Simulation summary

According to transition-state theory on rev-vdW-DF2//r2SCAN+rVV10, bis(ethylbenzene)molybdenum adsorbed on a full inhibitor layer of trimethoxy(propyl)silane (bound by Si(nPr)(OMe)3 → SiC5H13O2* + CH2O* + ½ H2; 2.0 per nm²), less one molecule per cell, on clean W(110) (lateral cell area: 1.48 nm²) (remark: not checked against measurements; the reference layer relaxed to a lower form; with estimated vibrations) has an Arrhenius activation energy for molecular desorption (250 °C) of 1.45 eV, a log10 of the rate coefficient for molecular desorption in s⁻¹ at 150 °C of 2.6, a log10 of the rate coefficient for molecular desorption in s⁻¹ at 250 °C of 5.9 and a log10 of the rate coefficient for molecular desorption in s⁻¹ at 350 °C of 8.1.